Simulation summary

Within r2SCAN+rVV10, tetragonal Cs2 S1 (P4/nmm) is found to have a net magnetic moment of 0.00 μB/atom. Within GGA-PBEsol, tetragonal Ge1 V1 Zr1 (I4/mmm) is found to have a net magnetic moment of 0.00 μB/atom.